[HSE06] HfSiO4 in I41/amd, Al on Si's site next to B on Si's site, charge -1, spin 1/2, about Cs symmetry, nucleus: B with 4 O at 1.45 to 1.62 Å, part of the defect, 1.62 Å from the atom with the most spin (remark: in a test radical the isotropic part was over 25% off the all-electron value): A(¹¹B) principal value (smallest in magnitude) = -7.96 MHz, principal ¹¹B hyperfine coupling constant with the second-largest absolute value = -16.2 MHz, ¹¹B hyperfine tensor eigenvalue of largest magnitude = -17.0 MHz, core-polarization contribution to the ¹¹B isotropic hyperfine coupling constant = 1.62 MHz